We ran rev-vdW-DF2 on Rb₆Cl₂IBr₃ (space group C2, #5) (remark: doubtful: it includes the strain energy of another functional's geometry) and found that its Rb₃ClBr₂–Rb₃ClI₂ mixing energy (Immm endmembers as reference) is 3.399 meV atom⁻¹.